DFT results

TiHfSi (P6₃/mmc), +2.4% (0001) biaxial strain, out-of-plane dimension fixed; DFT-PBEsol; minimum optical phonon frequency ω_min at the Γ point (imaginary modes negative) 103.0 cm^-1
In₄AlPSb₄ (P4mm), at p = 8 GPa; DFT-PBEsol; mass density 7.754 g/cc; average distance from each atom to its closest neighbor 2.981 Å; shortest Al–neighbor distance in the first coordination shell 2.914 Å; d_max from Al to its first coordination shell 3.427 Å; relative volume variation -16.75 %
WHfO4 (Cmmm), on the lattice of WTiO4; DFT-r2SCAN; calculated band-gap energy 0.0 eV
α-Ti₃C₂Al; DFT-r2SCAN; calculated band-gap energy 0.0 eV [experiment: band gap = 0 eV (MAX phase, a metal, no gap)]